First-principles data

| formula | case | method | remark | e²Qq/h of ³³S [MHz] | Voronoi spin population of the atom [electrons] |
|---|---|---|---|---|---|
| c-Si | substitutional Bi atom complexed with a substitutional S atom, charge 0, spin 1/2, about Cs symmetry, nucleus: S with 3 Si at 2.30 to 2.33 Å, part of the defect, 2.33 Å from the atom with the most spin | DD-PBE0 on HSE06 geometries | probably depends on the cell's size | 25.7 | 0.036 |